| Formula | Symmetry | Theory | Result |
|---|---|---|---|
| Co7Ru | Fm-3m | DFT-r2SCAN | plasma frequency 5.58 eV; rms Fermi velocity 4.60 ×10⁵ m/s; resistivity times mean free path 8.74 ×10⁻¹⁶ Ω m²; spin polarisation of current 22 % |
| SrMgGa2Si | Imm2 | DFT-r2SCAN | plasma frequency 3.15 eV; rms Fermi velocity 5.59 ×10⁵ m/s; resistivity times mean free path 29.7 ×10⁻¹⁶ Ω m²; lowest plasma frequency 2.62 eV; highest plasma frequency 3.96 eV; resistivity times mean free path along best axis 20.1 ×10⁻¹⁶ Ω m² |
| Ca4Pd2Pt | R-3m | DFT-r2SCAN | plasma frequency 3.22 eV; rms Fermi velocity 4.48 ×10⁵ m/s; resistivity times mean free path 21.8 ×10⁻¹⁶ Ω m²; lowest plasma frequency 3.20 eV; highest plasma frequency 3.27 eV; resistivity times mean free path along best axis 21.2 ×10⁻¹⁶ Ω m² |
| CaNi4Al8 | I4/mmm | DFT-r2SCAN | plasma frequency 4.09 eV; rms Fermi velocity 5.52 ×10⁵ m/s; resistivity times mean free path 18.1 ×10⁻¹⁶ Ω m²; lowest plasma frequency 3.50 eV; highest plasma frequency 4.36 eV; resistivity times mean free path along best axis 16.6 ×10⁻¹⁶ Ω m² |
| HfZr8 | P6/mmm | DFT-r2SCAN | plasma frequency 3.78 eV; rms Fermi velocity 4.03 ×10⁵ m/s; resistivity times mean free path 14.8 ×10⁻¹⁶ Ω m²; lowest plasma frequency 3.72 eV; highest plasma frequency 3.90 eV; resistivity times mean free path along best axis 14.8 ×10⁻¹⁶ Ω m² |
| YSc5In3 | P63/mcm | DFT-r2SCAN | plasma frequency 2.25 eV; rms Fermi velocity 2.26 ×10⁵ m/s; resistivity times mean free path 24.6 ×10⁻¹⁶ Ω m²; lowest plasma frequency 2.01 eV; highest plasma frequency 2.67 eV; resistivity times mean free path along best axis 17.3 ×10⁻¹⁶ Ω m² |
| Sr3Au4Al7 | C2/m | DFT-r2SCAN | plasma frequency 3.64 eV; rms Fermi velocity 5.20 ×10⁵ m/s; resistivity times mean free path 21.6 ×10⁻¹⁶ Ω m²; lowest plasma frequency 2.29 eV; highest plasma frequency 4.87 eV; resistivity times mean free path along best axis 12.7 ×10⁻¹⁶ Ω m² |
| Ni2FeTe6 | C2/m | r²SCAN+rVV10 | plasma frequency 3.03 eV; rms Fermi velocity 4.35 ×10⁵ m/s; resistivity times mean free path 25.5 ×10⁻¹⁶ Ω m²; lowest plasma frequency 2.32 eV; highest plasma frequency 3.52 eV; resistivity times mean free path along best axis 19.6 ×10⁻¹⁶ Ω m² |
| YbGa4Ge2 | I4cm | DFT-r2SCAN | plasma frequency 4.22 eV; rms Fermi velocity 6.00 ×10⁵ m/s; resistivity times mean free path 18.3 ×10⁻¹⁶ Ω m²; lowest plasma frequency 2.46 eV; highest plasma frequency 4.87 eV; resistivity times mean free path along best axis 14.1 ×10⁻¹⁶ Ω m² |
| RbPbCo2Cl8 | R-3 | r²SCAN+U+rVV10 | plasma frequency 0.67 eV; rms Fermi velocity 1.03 ×10⁵ m/s; resistivity times mean free path 126 ×10⁻¹⁶ Ω m²; lowest plasma frequency 0.29 eV; highest plasma frequency 0.80 eV; resistivity times mean free path along best axis 94.7 ×10⁻¹⁶ Ω m² |
| YPt2Ag | I4/mmm | DFT-r2SCAN | plasma frequency 4.95 eV; rms Fermi velocity 7.70 ×10⁵ m/s; resistivity times mean free path 16.6 ×10⁻¹⁶ Ω m²; lowest plasma frequency 4.84 eV; highest plasma frequency 5.00 eV; resistivity times mean free path along best axis 15.9 ×10⁻¹⁶ Ω m² |
| Ni2FeTe3 | P21/m | r²SCAN+rVV10 | plasma frequency 2.61 eV; rms Fermi velocity 3.19 ×10⁵ m/s; resistivity times mean free path 24.8 ×10⁻¹⁶ Ω m²; lowest plasma frequency 1.74 eV; highest plasma frequency 3.48 eV; resistivity times mean free path along best axis 14.9 ×10⁻¹⁶ Ω m² |
| Co2Sb3Te | Pm | DFT-r2SCAN | plasma frequency 2.89 eV; rms Fermi velocity 5.26 ×10⁵ m/s; resistivity times mean free path 31.6 ×10⁻¹⁶ Ω m²; lowest plasma frequency 2.03 eV; highest plasma frequency 3.85 eV; resistivity times mean free path along best axis 18.6 ×10⁻¹⁶ Ω m² |
| LiPuZrS4 | Imma | DFT-r2SCAN | plasma frequency 0.25 eV; rms Fermi velocity 1.47 ×10⁵ m/s; lowest plasma frequency 0.19 eV; highest plasma frequency 0.29 eV; spin polarisation of current 98 % |
| Mg11Pd4In9 | Cmmm | DFT-r2SCAN | plasma frequency 5.00 eV; rms Fermi velocity 8.25 ×10⁵ m/s; resistivity times mean free path 17.6 ×10⁻¹⁶ Ω m²; lowest plasma frequency 4.24 eV; highest plasma frequency 6.22 eV; resistivity times mean free path along best axis 12.8 ×10⁻¹⁶ Ω m² |
| LaMg4Al2 | Cmmm | DFT-r2SCAN | plasma frequency 4.65 eV; rms Fermi velocity 6.86 ×10⁵ m/s; resistivity times mean free path 16.4 ×10⁻¹⁶ Ω m²; lowest plasma frequency 4.55 eV; highest plasma frequency 4.79 eV; resistivity times mean free path along best axis 15.6 ×10⁻¹⁶ Ω m² |